First-principles data

We ran r2SCAN+rVV10 on monoclinic C12H12N4O8P2Zn2 (P2_1/c) and found that its nearest neighbours (O–H) is 0.99 Å, its nearest neighbours (C–H) is 1.08 Å, its nearest neighbours (C–N) is 1.32 Å, its nearest neighbours (C–C) is 1.36 Å, its nearest neighbours (P–O) is 1.52 Å and its nearest neighbours (Zn–O) is 1.92 Å.
We ran DFT-r2SCAN on Mg2AgGa2 (P4/mbm) and found that its nearest neighbours (Ga–Ga) is 2.53 Å, its nearest neighbours (Ag–Ga) is 2.62 Å and its nearest neighbours (Mg–Ga) is 2.81 Å.